[HISS] CoS2O6F2 (P-3), sheet, 2 layers: E_vac − E_VBM = 9.05 eV
[TM] MgZn2O3 (P-3m1), (10-10) surface, 10.4 Å film: E_vac − E_VBM = 5.32 eV
[HISS+SOC] RaAs2O6 (P-31m), (11-20) surface, 9.9 Å film: E_vac − E_VBM = 8.65 eV
[vdW-DF-cx] At (Cmce), sheet, 4 layers: E_vac − E_VBM = 5.68 eV
[MS1] SrHOBr (C2/m), (010) surface, 6.4 Å film: E_vac − E_VBM = 5.85 eV
[r2SCAN] BrClPb (Pnma, No. 62), (1 1 0) surface plane, 5.9 Å film: E_vac − E_VBM = 6.95 eV
[HLE16] thortveitite-type As2Co2O7, (1 1 0) surface plane, 5.0 Å film: E_vac − E_VBM = 8.24 eV
[LDA] AlIn2Sb3 (Imm2, No. 44), (0 1 0) surface plane, 20.3 Å film: E_vac − E_VBM = 4.78 eV
[r2SCAN] Ag2SiTe3 (Cmc21), (010) surface, 11.4 Å film: E_vac − E_VBM = 5.22 eV
[LDA] trirutile-type Bi2MgO6, (0 0 1) surface plane, 4.9 Å film: E_vac − E_VBM = 6.86 eV
[PBEsol] ordered Mg0.25Zn0.75S0.75Se0.25 (P3m1, No. 156), (11-20) surface plane, 7.8 Å film: E_vac − E_VBM = 6.06 eV
[HISS] Cu2HfSSe2 (C2/m, No. 12), (0 0 1) surface plane, 13.3 Å film: E_vac − E_VBM = 5.26 eV